1. zincblende GeSi (space group F-43m), Re at the Ge position (ReGe), chemical potentials referenced to the elemental phases: r²SCAN with HSE06 band edges (remark: not checked against measurements) ΔH$_f$ (E$_F$ = E$_{VBM}$ + E$_g$/2) 2.25 eV, ground-state defect charge for E$_F$ − E$_V$ = E$_g$/2 -1 e